DFT (PBE) predicts that Rb2CdI4 [I4/mmm] has a heat of formation of -1.25 eV/atom.

r2SCAN+rVV10 gives NaV3O8 [P2_1/m] a calculated largest eigenvalue gap in the neighborhood of the Fermi level of 1.908 eV and a calculated electronic gap between occupied and empty levels of 1.908 eV.

DFT (PBE) predicts that a Sn atom occupying a W lattice site (SnW) (next to 3 Ge and 7 Si) in W2Mo2Ge3Si5 [Amm2] (x_Sn = 16.7%) has an average DOS within approximately ±0.4 eV of the Fermi level of 0.287 states/eV per atom.

DFT (PBEsol) predicts that a neutral O vacancy defect (VO) (next to 1 Ge and 2 Sn) in Sn2GeSiO8 [P2/m] (48-site supercell) has a mean radial shift ⟨Δr⟩ of the defect's first neighbours (negative if inward) of -0.056 Å and a maximum atomic displacement in the host lattice of 0.167 Å.

DFT (PBEsol) gives Si2SnGe [Pm] (remark: doubtful: it includes the strain energy of another functional's geometry) a heat of formation of 0.08 eV/atom.

DFT (PBEsol) predicts that Ba2ZrHfO6 [P4/mmm] has an a-axis length of 4.172 Å and a unit-cell parameter c of 8.347 Å.

DFT-LDA gives the D022 TiAl3 (100) surface (3.8 Å thin film) an E_surf of 2.01 J/m2.

DFT (PBEsol) gives Ag2Cr3Se5STe [P31m] a calculated band gap Eg of 0.00 eV.